Computed values

Q: What does HSE06 hybrid DFT give for neutral Ta on the W site (TaW) in Ta2WCN2 (space group P3m1) (cell size N_atoms = 24)?
A: The average DOS within approximately ±0.4 eV of the Fermi level is 0.166 states/eV per atom.

Task: estimate the r2SCAN meta-GGA result for SrIrBN (space group P4/nmm).
Answer: ΔEf -0.9 eV atom⁻¹

Q: What does DFT (PBEsol) give for a vanadium-on-Mo substitution (14-fold site) in Ta2Mo3 (space group I4/mmm) (1 of 15 replaced)?
A: The average DOS within approximately ±0.4 eV of the Fermi level is 0.611 states/eV per atom.

Task: estimate the TASK result for a sheet of RhTeCl (space group C2/m) (3 layers).
Answer: electron affinity (EA) 4.0 eV

Q: What does HSE06+D3 give for a neutral Se vacancy (next to 3 Mo) in WMo3S4Se4 (space group P-6m2) (36-atom cell)?
A: The mean radial shift ⟨Δr⟩ of the defect's first neighbours (negative if inward) is -0.035 Å and the largest displacement magnitude among host-lattice atoms is 0.045 Å.

Q: What does r2SCAN meta-GGA give for a P-on-S substitution (PS) (next to 3 In and 1 Mg) in MgMnIn4S8 (space group R3m) (1 of 16 replaced) (remark: not the ground state)?
A: The a-axis length is 7.638 Å, the c-axis lattice parameter is 18.59 Å, the average of the 4 shortest interatomic distances from the doping site is 2.519 Å and the per-atom volume change ΔV/V0 is -0.034 %.

Task: estimate the DFT (PBEsol) result for a Cd-on-Ta substitution (CdTa) (3-fold site) in Ta3AlC2 MAX phase (1 of 24 replaced).
Answer: substitution energy E_sub 3.7 eV

Q: What does DFT-LDA give for the (010) surface plane of Sc2GaAlN4 (space group C2/m) (film thickness 4.6 Å)?
A: The electron affinity (EA) is 3.5 eV.

Task: estimate the r2SCAN meta-GGA result for Ga2Al5N7 (space group C2/m).
Answer: ΔEf -1.1 eV atom⁻¹

Task: estimate the HSE06 hybrid DFT result for the (010) surface plane of Y2ScIn3Se6 (space group C2/m) (film thickness 18.0 Å).
Answer: electron affinity (EA) 2.8 eV

Task: estimate the DFT-LDA result for a neutral Ni-on-P antisite (10-fold site) in Ni12P5 (space group P-1) (34-atom cell).
Answer: average DOS within approximately ±0.4 eV of the Fermi level 0.672 states/eV per atom

Q: What does PBEsol+DMFT give for V2PdAuS4 (space group P-3m1)?
A: The long-time d-shell moment in the paramagnet (maximum over sites) is 0.189 μB and the largest unscreened (instantaneous) d-shell local moment is 1.794 μB.

Q: What does DFT (PBEsol) give for Zr2ZnAl (space group Amm2)?
A: The compression modulus is 111 GPa.

Task: estimate the OFR2 result for Ga4B4P5TeSb2 (space group P1) (widely separated impurity pair).
Answer: calculated gap between the highest occupied and lowest unoccupied levels 0.000 eV

Q: What does DFT (PBEsol) give for an atomically thin sheet of CoSb2O3Br2?
A: The electron affinity (EA) is 4.4 eV.

Task: estimate the MS-PBEl result for ordered AlP0.75As0.25 (space group P3m1) (remark: doubtful: it includes the strain energy of another functional's geometry).
Answer: ΔEf -0.7 eV atom⁻¹

Q: What does r2SCAN meta-GGA give for Cu4LaSb3O4S2Se2 (space group I4mm)?
A: The ΔEf is -1.1 eV atom⁻¹.

Task: estimate the BEEF-vdW result for neutral Al on the As site (AlAs) (site 3 of 5) in ordered In0.4Al0.6As (space group Cm) (cell size N_atoms = 30) (remark: doubtful: the moment doesn't fit the electron count, so bands are partly filled on this k-mesh).
Answer: net magnetic moment of the simulation cell (spin only) 0.877 μB and maximum atom-resolved spin moment 0.071 μB

Q: What does DFT (PBEsol) give for NaGeBiTe3 (space group P3m1)?
A: The Debye temperature from elastic constants is 192.2 K.

Task: estimate the EAM (force field) result for Pt12Ni3Cu (space group P4/mmm).
Answer: Voigt–Reuss–Hill shear modulus 74.46 GPa, E_Hill 204.2 GPa, single-crystal elastic constant C11 332.1 GPa, single-crystal elastic constant C12 231.0 GPa, single-crystal elastic constant C13 230.9 GPa and single-crystal elastic constant C33 331.8 GPa

Q: What does vdW-DF3-opt2 give for a Br-on-S substitution (BrS) (next to 4 Zn) in MgZn2S3 (space group P31m) (1 of 18 replaced) (remark: doubtful: it includes the strain energy of another functional's geometry)?
A: The substitution energy E_sub is 1.9 eV.

Q: What does r2SCAN meta-GGA give for a Hf-on-Nb substitution (HfNb) in NbW6Mo (space group Cmmm) (1 of 4 replaced)?
A: The substitution energy E_sub is 0.4 eV.

Task: estimate the MS1 result for a thin film exposing the (10-11) face of Pt2B (~10 Å thick).
Answer: average DOS within approximately ±0.2 eV of the Fermi level 0.344 states/eV per atom

Task: estimate the WC result for the (001) surface of Zr6Ru5Pd (space group Immm) (20.7 Å film).
Answer: average DOS within approximately ±0.2 eV of the Fermi level 0.656 states/eV per atom